* trigonal Al2GaP3 in P3m1, (11-20)-oriented surface, d_slab = 7.7 Å: DFT (PBEsol) CBM depth below vacuum 4.40 eV
* monoclinic AlAs4Ga4Sb in Cm, (010)-oriented surface, d_slab = 8.2 Å: DFT (PBEsol) CBM depth below vacuum 4.08 eV
* 2H-SnS2 in P-3m1, sheet, 3 layers: hybrid DFT (HSE06) CBM depth below vacuum 4.97 eV [experiment: SnS2 (P-3m1): electron affinity 4.2 eV]
* rhombohedral BiSbSnTe4 in R3m, two-dimensional crystal, layer count 2: rev-vdW-DF2 (remark: doubtful) CBM depth below vacuum 4.53 eV